Simulation summary

r2SCAN+rVV10 predicts that O₂/m-HfO₂(001) (clean surface) (coverage 0.95 × 10¹⁴ cm⁻², molecular state) (remark: not checked against measurements; the surface is metastable, as it has a lower form) has an electronic adsorption energy ΔE_ads, exothermic negative of -0.32 eV.